- non-crystalline Ta₂O₅ carrying 4.7 OH per nm² of surface, surface O atom (bonded to 2 Ta, and to Al of the adsorbate; 2.2 Å below the adsorbate-free surface's top heavy atom) beside the adsorbed product of the step O-H* + O-AlMeCl* → (O)2AlCl* + CH4 (earlier: AlMe2Cl monomer binds at O-H and loses Me as CH4), coverage 0.79 × 10¹⁴ cm⁻²: r²SCAN ΔSCF on r²SCAN+rVV10 geometries (remark: its lab check passed, but had no case like this; one small patch, and a learned potential made the glass; the surface is metastable, as it has a lower form; the product may have lower forms) core-level O 1s binding energy (from the vacuum level of the adsorbate-free surface, calibrated to one measured line) 535.20 eV, core-level O 1s binding-energy shift (relative to the substrate's own line) -0.03 eV, initial-state part of the O 1s shift (relative to the substrate's own line) -0.47 eV, final-state (screening) part of the O 1s shift (relative to the substrate's own line) 0.44 eV